First-principles data

r²SCAN run on CaZn [Cmcm] finished: ε2^inter(0.5 eV) = 58, ε2^inter(0.75 eV) = 43, ε2^inter(1 eV) = 23, ε2^inter(1.25 eV) = 21, ε2^inter(1.5 eV) = 13, ε2^inter(2 eV) = 6.8